B3LYP-D4/C-PCM gives the first transition state in the aqueous oxidation of the Si-Si bond of Si(OH)-Si at a corner of a ten-atom cage cut from silicon and capped with H, as on a (111) face (a cluster model of silicon) by HO2⁻ (3 further explicit waters, etchant at 1 mol/L, multistep oxidation; at this point: Si-O forms) a Si-Si distance (bond to the leaving group) of 2.407 Å, a magnitude of the imaginary frequency of 118 cm-1, a Si-O distance (forming bond) of 2.428 Å and an angle between the forming bond and the bond to the leaving group of 175 degrees.
B3LYP-D4/C-PCM gives the second transition state in the aqueous cleavage of the Si-Si bond of SiH-Si across the dimer of a nine-atom cage cut from Si(100) and capped with H (a cluster model of silicon) by OH⁻ (3 further explicit waters, etchant at 1 mol/L, associative path; at this point: Si-Si breaks) a Si-Si distance (bond to the leaving group) of 2.532 Å and a magnitude of the imaginary frequency of 64 cm-1.